Computed values

Task: estimate the r2SCAN meta-GGA result for VWMo (Amm2).
Answer: mean Bader basin volume (V) 10.7 Å³, mean Bader basin volume (W) 17.9 Å³ and mean Bader basin volume (Mo) 16.1 Å³

Q: What does r2SCAN meta-GGA give for Sr3CaRhO6 (R-3c)?
A: The mean spins with what they induce (Rh) is 1 μB.

Task: estimate the r2SCAN meta-GGA result for Pd4Si (P4/nbm).
Answer: nearest neighbours (Pd–Si) 2.41 Å

Q: What does r2SCAN meta-GGA give for Fe2CrSe4 (P-1)?
A: The field gradient Vzz (Fe) is 4.99 ×10²¹ V/m², the field gradient's asymmetry (Fe) is 0.95, the field gradient Vzz (Cr) is 1.59 ×10²¹ V/m², the field gradient's asymmetry (Cr) is 0.21, the quadrupole coupling size (Cr) is 5.78 MHz and the highest NQR line (Cr) is 2.91 MHz.

Q: What does r2SCAN meta-GGA give for BaAu2GaSn (P4/nmm)?
A: The unscreened plasma energy of free electrons is 4.51 eV, the least unscreened plasma energy over polarisations is 2.44 eV, the lowest plasmon is 10.85 eV, the plasmonic quality −ε1/ε2 at 633 nm is 0.46, the sunlight absorbed by an opaque piece is 36 % and the daylight through a 10 nm film is 27 %.

Task: estimate the r2SCAN meta-GGA result for Cs4TlPb3F12 (Im-3m).
Answer: field gradient Vzz (Cs) -1.22 ×10²¹ V/m², field gradient's asymmetry (Cs) 0.00, quadrupole coupling size (Cs) 0.101 MHz, highest NQR line (Cs) 0.022 MHz, field gradient Vzz (Tl) 0.00 ×10²¹ V/m² and field gradient Vzz (Pb) -3.34 ×10²¹ V/m²

Task: estimate the r2SCAN+U shifted to the HSE06 gap result for KNiPaO4 (Imma).
Answer: refractive index at 589 nm (along a) 1.88, refractive index at 589 nm (along b) 2.00 and refractive index at 589 nm (along c) 1.98

Task: estimate the r2SCAN meta-GGA result for YRhBN (P4/nmm).
Answer: formation energy -1.29 eV per atom

Q: What does r2SCAN+rVV10 give for Cs2SeCl2F4 (I4/mmm)?
A: The hole mass (in the ab plane) is 29 m_e and the hole mass (along c) is 0.36 m_e.

Q: What does r2SCAN+rVV10 give for Ga3Bi2 (R-3c)?
A: The quadrupole coupling size (Bi) is 253 MHz and the highest NQR line (Bi) is 42.2 MHz.

Task: estimate the HSE06 hybrid DFT result for Ca2AlF8 (C2/m).
Answer: calculated least direct gap 1.93 eV

Q: What does r2SCAN meta-GGA give for Nb4SiC3 (P63/mmc)?
A: The bulk modulus is 253 GPa.